First-principles data

compound	case	method	remark	shortest bond from adsorbate C to surface Sc [Å]	longest Sc-C bond length within the adsorbate [Å]	longest C-C bond length within the adsorbate [Å]
Sc(MeCp)3 adsorbed on Al/Sc-terminated Al3Sc(111) precovered with 2.0 (MeCp) per nm²	lateral cell area: 2.03 nm²	rev-vdW-DF2	the surface itself rearranges	2.48	2.60	1.50